First-principles data

silicon carbide (SiC) (Imm2), ε$_{biax}$ = +1.6% in the (100) plane by HSE06 → calculated lowest direct bandgap 2.639 eV; vs lab value: unstrained SiC (3C, F-43m): smallest direct gap = 6.0 eV (298 K)
Sn$_2$CdPb$_2$S$_5$ (R$\bar{3}$m), ε$_{biax}$ = -0.75% in the (0001) plane by r²SCANh → calculated lowest direct bandgap 0.809 eV, energy difference ΔE with respect to the unstrained lattice 0.822 meV/atom, average in-plane stress (tensile positive) -0.722 GPa
YAlF6 (Fm-3m) by LDA → calculated lowest direct bandgap 7.283 eV
TiSi2C3 (P3m1), at 10 GPa by evGW0@r²SCAN → calculated lowest direct bandgap 1.980 eV
barium hexafluorosilicate (BaSiF$_6$) (R$\bar{3}$m) by B3LYP → calculated lowest direct bandgap 10.38 eV
Si$_2$CGe (I$\bar{4}$2d), ε$_{biax}$ = -2.25% in the (001) plane by LDA → calculated lowest direct bandgap 0.563 eV
PdTlRbF$_3$Br (Pm), ε$_{biax}$ = -2% in the (001) plane by rVV10 → calculated lowest direct bandgap 1.164 eV
aluminum monoxycarbide (Al$_2$CO) (P$\bar{4}$m2) by HSE06 → calculated lowest direct bandgap 2.333 eV
Al$_2$Mg$_2$S$_2$Se$_3$ (P$\bar{3}$m1), ε_[1$\bar{1}$00] = -1.5%, uniaxial by r²SCAN0 → calculated lowest direct bandgap 3.504 eV
WIn$_6$O$_{12}$ (R$\bar{3}$), ε$_{biax}$ = -1.5% in the (0001) plane by HSE06 → calculated lowest direct bandgap 3.788 eV
InAl3AsSb3 (Cm), +1% biaxial strain in the (001) plane by M06 → calculated lowest direct bandgap 1.409 eV
SnAlAgTe$_4$ (I$\bar{4}$) by HSE06 → calculated lowest direct bandgap 1.608 eV